Simulation summary

| Compound | Space group | System | Functional | Remark | Formation enthalpy [eV] |
|---|---|---|---|---|---|
| Cs₂BiCl₅ | I4mm | point defect V_Bi (q = 0), 32-atom cell, μi = μi(pure element) | SevenNet-0 (machine-learned potential) | doubtful | 4.59 |
| Zn₄SeTe₃ | P4̄3m | point defect Znᵢ (q = 0), 32-atom cell, μi = μi(pure element) | LDA | doubtful: it includes the strain energy of another functional's geometry | 2.18 |
| Sc₆Sn₂O | Fm3̄m | point defect V_Sc (q = 0), 36-atom cell, μi = μi(pure element) | r²SCAN | - | 0.72 |
| Hf₄Co₇Ge₃Si₃ | R3m | point defect V_Co (q = 0) (6-fold site), 34-atom cell, μi = μi(pure element) | r²SCAN | - | 2.59 |
| Zn₂SiGeP₄ | I4̄ | point defect P_Zn (q = 0) (site 1 of 2), 40-atom cell, μi = μi(pure element) | HSE06 | doubtful: it includes the strain energy of another functional's geometry | 4.17 |
| Pb3SSe2 | P-1 | neutral Pb vacancy (site 3 of 4), 24-atom cell, from the pure elements | PET-OMat-S (machine-learned potential) | - | 1.98 |
| Mg3Y3CuZnAl | P-6 | neutral Y vacancy, 27-atom cell, from the pure elements | LDA | doubtful: it includes the strain energy of another functional's geometry | 2.80 |
| ScAlN₂ | Pm | point defect V_Al (q = 0) (site 4 of 4), 32-atom cell, μi = μi(pure element) | r2SCAN+D3(BJ) | doubtful: it includes the strain energy of another functional's geometry | 8.69 |
| PdNb₂S₆ | C2/m | point defect V_Nb (q = 0), 27-atom cell, μi = μi(pure element) | optB88-vdW | doubtful: it includes the strain energy of another functional's geometry | 6.56 |
| CoPdSi₄ | R3̄m | point defect V_Pd (q = 0), 24-atom cell, μi = μi(pure element) | rSCAN | doubtful: it includes the strain energy of another functional's geometry | 2.57 |
| beta-tellurium monoiodide | C2/m | point defect I_Te (q = 0) (3-fold site), supercell of 24 atoms, under iodine-rich conditions | r2SCAN+D3(BJ) | - | 0.41 |
| RuIrCu₂Al₈ | C222 | point defect Cu_Al (q = 0) (next to 11 Al, 2 Cu and 2 Ru), 36-atom cell, μi = μi(pure element) | PBEsol | - | 1.00 |
| Mn₆BGe₂ | P31m | point defect V_Ge (q = 0), 27-atom cell, μi = μi(pure element) | PBEsol | doubtful | 1.98 |
| YbSi₃ | I4/mmm | point defect V_Yb (q = 0) (12-fold site), supercell of 64 atoms, under ytterbium-rich conditions | r2SCAN+D3(BJ) | - | 3.33 |
| Ga3AlAs3Sb | R3m | neutral Al vacancy (next to 1 As and 3 Sb), 48-atom cell, from the pure elements | PBEsol | - | 1.50 |
| Cd₄HgZnS₆ | P3m1 | point defect V_S (q = 0) (site 2 of 6), 36-atom cell, μi = μi(pure element) | r²SCAN | - | 3.33 |
| MgPd₂Zn | P4/mmm | point defect V_Mg (q = 0), 32-atom cell, μi = μi(pure element) | MACE-MPA-0 (machine-learned potential) | doubtful: it relaxed to a cell whose proportions differ from the given one's by over 8% | 2.19 |
| KAgRuF6 | P312 | neutral Ag interstitial, 27-atom cell, from the pure elements | r2SCAN+D3(BJ) | doubtful: it includes the strain energy of another functional's geometry | 0.80 |
| GaB₄P₅ | Imm2 | point defect V_P (q = 0) (next to 2 B and 2 Ga), 30-atom cell, μi = μi(pure element) | HSE06 | doubtful: it includes the strain energy of another functional's geometry | 2.33 |
| Ti6C5F | C2/m | neutral C vacancy (site 3 of 3), 36-atom cell, from the pure elements | HSE06 | doubtful: it includes the strain energy of another functional's geometry | 1.96 |
| TiMo₃Se₂Te₆ | P3m1 | point defect V_Se (q = 0) (next to 3 Mo), 36-atom cell, μi = μi(pure element) | LDA | doubtful: it includes the strain energy of another functional's geometry | 3.28 |
| La6UO12 | R-3 | neutral H interstitial, 38-atom cell, from the pure elements | MACE-MPA-0 (machine-learned potential) | - | -0.04 |
| Mg₃ZrIr₄ | Im3̄m | point defect V_Zr (q = 0), 32-atom cell, μi = μi(pure element) | PBEsol | - | 5.73 |
| Pb₄Sn₃Se₂Te₅ | Cm | point defect V_Te (q = 0) (site 3 of 5), 42-atom cell, μi = μi(pure element) | PET-OMat-S (machine-learned potential) | - | 1.90 |
| MoPd₄ | R3̄m | point defect V_Pd (q = 0) (next to 12 Pd), supercell of 35 atoms, under palladium-rich conditions | SOGGA | doubtful: it includes the strain energy of another functional's geometry | 1.92 |
| TiNbW₂Al₁₂ | Pmmm | point defect Ti_Al (q = 0) (site 4 of 6), 32-atom cell, μi = μi(pure element) | PET-OMat-S (machine-learned potential) | - | 0.28 |
| CsNaPtAs₂ | C2/c | point defect V_As (q = 0), 30-atom cell, μi = μi(pure element) | PET-OMat-S (machine-learned potential) | - | 1.19 |
| Fe₃Co₄NiB₄ | Cmm2 | point defect Ni_Fe (q = 0) (next to 4 B, 8 Co, 2 Fe and 1 Ni), 36-atom cell, μi = μi(pure element) | PET-OMat-S (machine-learned potential) | - | 0.05 |
| La₅Ru₃Ga₂ | I2₁3 | point defect Ru_La (q = 0) (4-fold site), 40-atom cell, μi = μi(pure element) | optPBE-vdW | doubtful: it includes the strain energy of another functional's geometry | 1.97 |
| B₄PAs₂Sb | Pmm2 | point defect V_As (q = 0) (site 1 of 2), 32-atom cell, μi = μi(pure element) | MACE-MPA-0 (machine-learned potential) | - | 3.87 |
| Ag₄Zn₂Al | Cmmm | point defect Agᵢ (q = 0), 28-atom cell, μi = μi(pure element) | HSE06 | doubtful: it includes the strain energy of another functional's geometry | -0.55 |
| GaAl₃P₃Sb | P3m1 | point defect V_Al (q = 0) (next to 4 P), 32-atom cell, μi = μi(pure element) | PBEsol | doubtful | 3.81 |